Calculated properties

We ran r²SCAN+rVV10 on a substrate-free HfO2 film 8 cation layers thick, cut parallel to the (112) plane of the tetragonal P42/nmc crystal (3.6 × 3.6 × 5.2 Å cell setting, +1.5% equibiaxial strain, adsorbate-free) (remark: not checked against measurements; it may have no barrier to the lower form; only metastable) and found that its mean cation Bader charge in cation layer 7 (counted from the face with the higher vacuum level) is 2.68 e and its mean cation Bader charge in cation layer 8 (counted from the face with the higher vacuum level) is 2.56 e. When an isolated slab with 8 metal-atom layers built from bulk ferroelectric Pca21 ZrO2 in the (101) orientation (P along c, adsorption of 1 NH2⁻ on the P+ surface and 1 H⁺ on the P− surface per 37 Å²) is calculated with r²SCAN+rVV10 (remark: not checked against measurements), the mean cation Bader charge in cation layer 7 (counted from the polarization's positive face) is 2.68 e and the mean cation Bader charge in cation layer 8 (counted from the polarization's positive face) is 2.61 e. We ran r²SCAN+rVV10 on a free-standing (011) film of 8 cation layers cut from polar orthorhombic (Pca21) Hf0.5Zr0.5O2 (polar axis c, Hf and Zr in alternate planes, with 3 NH3 taken up on each face per 37 Å² cell) (remark: not checked against measurements) and found that its mean cation Bader charge in cation layer 7 (counted from the polarization's positive face) is 2.66 e and its mean cation Bader charge in cation layer 8 (counted from the polarization's positive face) is 2.64 e.